First-principles data

Q: What does rev-vdW-DF2 give for CsH2PO4 in P21/m?
A: The speed of sound for longitudinal waves is 3.47 km s⁻¹, the transverse speed of sound is 1.85 km s⁻¹ and the TD is 242 K.